Calculated properties

Compound & Case & Method & Remark & Shortest bond from adsorbate N to surface Mo [Å] & Longest C-C bond length within the adsorbate [Å] & C-N bond length within the adsorbate [Å] \\
\hline
(CH$_3$)$_3$CNH$_2$ on O/Mo(110) at an O precoverage of 10.7 atoms/nm² & cell cross-section 1.12 nm^2 & rev-vdW-DF2 & the layer has a lower arrangement that the search missed & 2.35 & 1.54 & 1.52 \\